Calculated properties

At the r²SCAN+D3(BJ)-ATM level, the orthorhombic Pd5Rh(010) surface (Cmmm) (thickness t = 11.6 Å) shows an average DOS within approximately ±0.2 eV of the Fermi level of 1.905 states/eV per atom.